[PBE0-D3(BJ)//ωB97X-D3(BJ)] dipolar dissociation (DD) channel e⁻ + BF(OH)2 → [OH]⁻ + [BF(OH)]⁺ + e⁻ (gas phase) (remark: not checked against measurements): thermochemical threshold E_th(0 K) = 12.30 eV
[r2SCAN+rVV10] antipolar orthorhombic Pbca HfO2 with a magnesium cation fraction of 3.12% and a compensating oxygen-vacancy concentration of 1.56% of O sites, film constrained in plane to the (111) net of the polar phase, biaxially strained by +3%, own lowest-energy orientation, alloy modeled by one Hf31MgO63 SQS (remark: not checked against measurements): energy difference from the polar Pca2_1 film, E − E_film(Pca2_1) = 3.8 meV per formula unit
[PBE0-D3(BJ)//ωB97X-D3(BJ)] gaseous MoF(NH2)⁺, quartet, cation of: amidofluoromolybdenum (remark: the doublet is spin-contaminated, so the true gap may differ much): ΔE_elec (doublet − quartet) = 0.63 eV
[transition-state theory on HSE06-D3(BJ)//r2SCAN+rVV10] a-SiO2 surface, OH coverage 4.1 nm⁻², etch step (*O)3Si(OH) + HF(g) → (*O)3SiF + H2O(g) (HF replacing OH, with a neighbouring group of the surface as the proton's relay), initial first coordination shell of one Si: four O neighbors at 1.60, 1.63, 1.64, 1.64 Å, in-plane cell area 1.45 nm² (remark: r2SCAN+rVV10 missed its lab check on barriers; one patch of a glass that a learned potential made; one site of one small amorphous model; the surface is metastable, as it has a lower form): base-10 logarithm of the forward rate per unoccupied site in s⁻¹, from the gas at 1 Torr, 25 °C = -16.2, base-10 logarithm of the forward rate per unoccupied site in s⁻¹, from the gas at 1 Torr, 250 °C = -8.6, base-10 logarithm of the forward rate per unoccupied site in s⁻¹, from the gas at 1 Torr, 600 °C = -4.6, log10 of the rate constant (s⁻¹) from the adsorbed state at 25 °C = -14.3, log10 of the rate constant (s⁻¹) from the adsorbed state at 250 °C = -3.1, log10 of the rate constant (s⁻¹) from the adsorbed state at 600 °C = 2.8
[ωB97M-V without VV10//ωB97X-D3(BJ)] gaseous Y(MeCp)2, name: bis(methylcyclopentadienyl)yttrium (remark: not checked against measurements): orientationally averaged static electronic polarizability = 35.8 Å3
[PBEsol on r2SCAN+rVV10 geometries] rutile cell of 16 TiO2 formula units in which 1 Al and 1 Sb occupy Ti sites, lowest arrangement found, stress-free, space group Fmm2, the ideal rutile cell's axes a ≤ b (remark: this method missed its lab check): optical relative permittivity parallel to a = 6.78, high-frequency relative permittivity ε_∞ in the b direction = 6.78, ε^∞_cc = 8.12
[harmonic transition-state theory on optB88-vdW//rev-vdW-DF2] H abstraction from adsorbed SiH2OC(CH3)(CHC(CH3)(O)), giving SiHOC(CH3)(CHC(CH3)(O))* + H*, on Ru(0001) (remark: the same calculation in rev-vdW-DF2 missed its lab check on barriers): log10 of the rate constant of the forward reaction in s⁻¹ at 200 °C = 13.0, log10 of the rate constant of the forward reaction in s⁻¹ at 300 °C = 13.1, log10 of the rate constant of the forward reaction in s⁻¹ at 400 °C = 13.1, log10 of the reverse rate coefficient in s⁻¹ per surface site at 300 °C, for unit coverages of the reacting species = 12.0
[r2SCAN+rVV10] H-covered Si(001)-2×1, with its top two layers of Ge, reaction H* + H* → H2(g) (recombinative desorption) with one atom from each of two neighbouring top atoms that aren't dimerised (GeH-H and GeH-H), 2.36 nm² cell (remark: this method missed its lab check on barriers; a lower path may exist): activation energy = 2.19 eV, reverse activation energy from the adsorbed products = 2.27 eV
[optB88-vdW//r2SCAN+rVV10] bare (001) face of TiSi2 in the C54 structure (Strukturbericht notation), tetrakis(dimethylamido)molybdenum adsorbed, 1.57 nm² periodic slab model (remark: not checked against measurements; the slab has a lower form): adsorption energy of the intact molecule, negative when bound = -4.25 eV
[DD-r2SCAN] diamond cubic Si (space group Fd-3m), Ga on Si's site next to interstitial C, net spin 0 μB at charge +1 and 1 μB at charge 0, in a metastable form at charge 0 (remark: it has rearranged away from the named sites; from an extrapolated curve; such values missed their lab check): relaxation energy in charge state 0, from the equilibrium geometry of charge state +1 = 0.41 eV
[ωB97M-V//ωB97X-D3(BJ)] the gas-phase ion-pair formation e⁻ + WF5(NHMe) → WF4(NHMe)⁺ + F⁻ + e⁻ (remark: not checked against measurements): thermochemical threshold E_th(0 K) = 9.28 eV
[scalar-relativistic MP2] an isolated pair of neutral O atoms, lowest electronic state found, head-on collision, by centre-of-mass energy (remark: not checked against measurements; less sure, as one determinant describes the pair poorly): minimum internuclear distance at a collision energy of 100 eV = 0.568 Å, minimum internuclear distance at a collision energy of 300 eV = 0.4153 Å
[r2SCAN ΔSCF on r2SCAN+rVV10 geometries] pristine RuAl (110) facet, O atom (bonded to C and Ti, and to Al of the surface; one of 2 alike) of intact adsorbed Ti(OMe)4, areal coverage of 1.00 per square nanometer (remark: its lab check passed, but had no case like this): O 1s BE (vs. E_F, one-point calibration to experiment) = 531.25 eV
[ωB97M-V//ωB97X-D3(BJ)] electron-induced fragmentation of gas-phase TaF into F⁺, a neutral tantalum atom and 2 outgoing electrons (remark: not checked against measurements; includes a large, rough spin-orbit shift; an atom's spin-orbit lowering may be too small): thermochemical threshold E_th(0 K) = 23.34 eV
[DFT (LDA)] antipolar orthorhombic Pbca ZrO2 with a calcium cation fraction of 3.12% and a compensating oxygen-vacancy concentration of 1.56% of O sites, zero external stress, random alloy modelled by one Zr31CaO63 SQS (remark: not checked against measurements): minimum pseudocubic lattice parameter = 4.990 Å, intermediate pseudocubic lattice constant = 5.052 Å, longest cell edge in the pseudocubic setting = 5.214 Å
[HSE06 on r2SCAN geometries] amorphous In-Ga-Zn oxide (In:Ga:Zn = 1:1:4), O vacancy (charge +1; the missing O was bonded to 4 Zn; nearest metals Zn at 1.9 Å, Zn at 2.1 Å, Zn at 2.3 Å, Zn at 3.1 Å and In at 3.5 Å) (remark: not checked against measurements; a learned potential made the glass; this form is never the stable one in HSE06): In, Ga and H hyperfine-induced ESR width (SD of the full spectrum about its centre) = 5.9 mT, overall ESR hyperfine broadening from In, Ga and H nuclei (standard deviation σ, single dominant nucleus excluded) = 1.8 mT, fractional spin participation ratio in a supercell of approximately 160 atoms = 0.054